Calculated properties

Task: estimate the TM result for Hf substituting for Sc in ScRhCu4 (F-43m) (1 in 4) (remark: doubtful: the cell isn't fully relaxed).
Answer: D(E) averaged from about 0.4 eV below to about 0.4 eV above EF 0.629 states/eV per atom

Task: estimate the DFT-PBEsol result for a neutral gallium-on-antimony antisite defect (Ga_Sb) (site 5 of 6) in monoclinic InGa4AlSb6 (Pm) (24-atom supercell).
Answer: calculated occupied-unoccupied gap 0.000 eV

Q: What does rVV10 give for orthorhombic Al2S3 (aluminium sulphide) (Cmc21)?
A: The incompressibility is 45 GPa.

Task: estimate the DFT-HSE06 result for the (11-20) facet of rhombohedral NaHgF3 (R3c) (8.8 Å thick layer).
Answer: E_surf 0.27 J/m²

Q: What does DFT-HSE06 give for a neutral aluminum-on-tin antisite defect (Al_Sn) in tetragonal Pt5AlSn (P4/mmm) (28-atom supercell)?
A: The D(E) averaged from about 0.4 eV below to about 0.4 eV above EF is 0.358 states/eV per atom.

Task: estimate the MACE-MPA-0 (machine-learned potential) result for monoclinic Ti6C3O2 (C2/m).
Answer: incompressibility 209 GPa

Task: estimate the DFT-HSE06 result for the (110) surface of Ta3Nb2W5 (P2/m) (4.7 Å film) (remark: doubtful: it includes the strain energy of another functional's geometry).
Answer: E_surf 3.39 J/m²

Task: estimate the DFT-r2SCAN result for Ni substituting for W in hP12-WB2 (P63/mmc) (1 in 16).
Answer: cell length a 3.007 Å, unit-cell parameter c 13.95 Å, doped-site bond distance d_avg, averaged over the 10 nearest neighbours 2.373 Å and change in cell volume per atom -0.343 %